DFT results

periclase (MgO), Ti–vacancy defect pair (Ti_Mg–V_O), charge +1, spin 1/2, about C2v symmetry, nucleus: Mg with 5 O at 2.06 to 2.10 Å, 4.23 Å from the atom with the most spin by r2SCAN on HSE06 geometries (remark: the isotropic part lacks core polarization) -> isotropic hyperfine constant a(²⁵Mg) 3.73 MHz, axial component b of the ²⁵Mg hyperfine tensor (A_∥ = A_iso + 2b) 0.23 MHz